* anti-ThCr2Si2-type La2BiO2, O-site H, 1 out of 10: HISS (remark: doubtful: the cells may differ in a second way, such as a distortion that only some of them made, so their differences needn't come from the stated change) mean density of states in a window of roughly ±0.4 eV centred on E_F 0.085 states/eV per atom